Simulation summary

Formula & Space group & Case & Method & Remark & Result \\
\hline
CsSbF6 & R-3 & silicon substitutional on antimony & hybrid DFT (HSE06) & - & transition level above valence band (+1/0) 2.09 eV; transition level below conduction band (+1/0) 5.76 eV; transition level above valence band (0/-1) 2.89 eV; transition level below conduction band (0/-1) 4.97 eV \\
rock-salt BaS & Fm-3m & sulfur self-interstitial & DD-RSH-CAM & - & transition level above valence band (+2/0) 0.98 eV; transition level below conduction band (+2/0) 2.91 eV; transition level above valence band (0/-2) 3.40 eV; transition level below conduction band (0/-2) 0.49 eV \\
LaOS & Cmce & O vacancy & r2SCAN with HSE06 band edges & - & transition level above valence band (+2/0) 0.27 eV; transition level below conduction band (+2/0) 2.23 eV \\
zinc-blende ZnS & F-43m & vacant zinc site & DFT (r2SCAN) & the host may rearrange around v_Zn(+1) & transition level above valence band (+1/0) -0.13 eV \\